MACE-MPA-0+D3(BJ) (machine-learned potential) run on ordered Ga0.5Al0.5P (#115) finished: volume per atom = 20.2 Å^3/atom